{"formula": "ordered Ga0.5Al0.5N", "sg": "R3m, no. 160", "case": "+1.6% (0001) biaxial strain", "xc": "rev-vdW-DF2", "electron effective mass [m_e]": 0.21}
{"formula": "half-Heusler ScNiSb", "xc": "LDA+SOC", "remark": "doubtful: the gap is so narrow that the bands may be inverted", "electron effective mass [m_e]": 0.82}
{"formula": "wurtzite AlP", "sg": "P63mc", "xc": "PBE", "electron effective mass [m_e]": 0.32}
{"formula": "delafossite CuGaO2", "sg": "R-3m, no. 166", "case": "+1.2% [0001] uniaxial strain", "xc": "PBEsol", "electron effective mass [m_e]": 0.46}
{"formula": "β-NaN3", "xc": "r2SCAN", "electron effective mass [m_e]": 1.49}
{"formula": "InAl2P2As", "sg": "I-4m2, no. 119", "case": "keeping the InAl2P2Sb lattice", "xc": "LDA", "electron effective mass [m_e]": 0.09}
{"formula": "InGaB2N4", "sg": "I-4, no. 82", "xc": "PBEsol", "electron effective mass [m_e]": 0.41}
{"formula": "ordered Sc0.5Al0.5N", "sg": "P3m1, no. 156", "case": "keeping the ScGaN2 lattice", "xc": "r2SCAN", "electron effective mass [m_e]": 1.17}
{"formula": "ordered Cd0.5Zn0.5S", "sg": "P-4m2, no. 115", "xc": "BLYP", "electron effective mass [m_e]": 0.13}
{"formula": "InP", "case": "at p = 6 GPa", "xc": "PW91", "electron effective mass [m_e]": 0.08, "lab value": "InP (F-43m) at ambient pressure: electron mass 0.075 m_e (300 K)"}
{"formula": "γ-AgI", "xc": "GFN1-xTB (tight binding)", "electron effective mass [m_e]": 0.34, "lab value": "AgI (phase not stated): electron mass 0.53 m_e (weighted average over directions)"}
{"formula": "cubic BAs", "xc": "SCAN", "electron effective mass [m_e]": 0.29}
{"formula": "ZnO", "case": "at p = 5 GPa", "xc": "PBE", "electron effective mass [m_e]": 0.16, "lab value": "ZnO (hexagonal, P63mc) at ambient pressure: electron mass 0.27 m_e (300 K)"}
{"formula": "C", "sg": "Fd-3m", "case": "-0.8% uniaxial strain along [001]", "xc": "PBE+D2", "electron effective mass [m_e]": 0.40, "lab value": "unstrained C (diamond, Fd-3m): electron mass 0.386 m_e (single crystal, conductivity, time-resolved cyclotron resonance)"}
{"formula": "strontiofluorite (SrF2)", "case": "at p = 15 GPa", "xc": "PBE", "electron effective mass [m_e]": 0.51}
{"formula": "BPSe4", "sg": "I-4", "xc": "BLYP", "electron effective mass [m_e]": 1.06}